Q: What does r2SCAN give for Ga₃BAs₄ in #160?
A: The ΔHf is -0.22 eV per atom.

Q: What does r²SCAN+rVV10 give for ordered Hf₀.₂₅Ti₀.₇₅RhAs in #215?
A: The ΔHf is -1.02 eV per atom.

Task: estimate the r²SCAN-L result for A15 V3Si in Pm-3n.
Answer: ΔHf -0.44 eV per atom
Measurements on it find a formation enthalpy of -150.62 kJ/mol, or -0.39028 eV/atom (298 K).

Task: estimate the PBEsol result for Sr₆Ag₃Al₂Sn in #5.
Answer: ΔHf -0.28 eV per atom

Task: estimate the rVV10 result for ordered Ga₀.₂₅Sc₀.₇₅N in #12 (remark: doubtful: it includes the strain energy of another functional's geometry).
Answer: ΔHf -1.48 eV per atom

Q: What does PET-OMAD-S (machine-learned potential) give for BeHg6Te7 in R3m?
A: The ΔHf is -0.12 eV per atom.

Q: What does r²SCAN-L give for Rh3Zn2Sb in P-3m1 (remark: doubtful: it includes the strain energy of another functional's geometry)?
A: The ΔHf is -0.41 eV per atom.

Task: estimate the PET-MAD-S 1.6+D3(BJ) (machine-learned potential) result for ordered Ba₀.₂₅Sr₀.₅Ca₀.₂₅Te in #10.
Answer: ΔHf -2.06 eV per atom

Q: What does HSE06 give for Sc₄Zr in #87?
A: The ΔHf is 0.05 eV per atom.

Q: What does optB86b-vdW give for ordered Sr₀.₅Ca₀.₅F₂ in #141 (remark: doubtful: it includes the strain energy of another functional's geometry)?
A: The ΔHf is -4.11 eV per atom.

Q: What does rev-vdW-DF2 give for La2PtTe in R-3m?
A: The ΔHf is -1.33 eV per atom.

Q: What does r²SCAN+D3(BJ) give for ordered Ta₀.₅Nb₀.₅Ti₀.₅Hf₁.₅Si₂ in #6?
A: The ΔHf is -0.86 eV per atom.